When tin at the silicon position (site 1 of 2) in orthorhombic Hf2MoPtSi2 (Pmc2_1, orthorhombic) (1 in 8) is calculated with r2SCAN+SOC (remark: doubtful: it includes the strain energy of another functional's geometry), the energy of substitution is 1.60 eV.
When cadmium at the vanadium position in tetragonal VTaO4 (I-4m2, tetragonal) (1 in 5) is calculated with GGA-PBEsol, the energy of substitution is 2.44 eV.
When indium at the cadmium position (site 1 of 3) in trigonal Cd3HgZn2S6 (P3m1, trigonal) (1 in 12) is calculated with GGA-PBEsol, the energy of substitution is 0.85 eV.
We ran HSE06+D3(BJ) on magnesium at the antimony position in rhombohedral BiSbAs2 (R3m, rhombohedral) (1 in 7) and found that its energy of substitution is -0.85 eV.
We ran r2SCAN+D3(BJ) on I substituting for Te (site 1 of 4) in Hf3S2Te4 (P3m1) (1 in 16) and found that its energy of substitution is -0.28 eV.
We ran vdW-DF-C09 on titanium at the hafnium position (next to 2 S and 4 Se) in a sheet of Hf2Zr3S7Se3 (1 in 4) (remark: doubtful: it includes the strain energy of another functional's geometry) and found that its energy of substitution is 0.73 eV.
When manganese at the nickel position in orthorhombic CoPd2Ni (Cmmm, orthorhombic) (1 in 8) is calculated with r²SCAN, the energy of substitution is -1.30 eV.
When iodine at the selenium position (3-fold site) in a sheet of hafnium triselenide (1 in 48) is calculated with HSE (remark: doubtful: it includes the strain energy of another functional's geometry), the energy of substitution is 0.81 eV.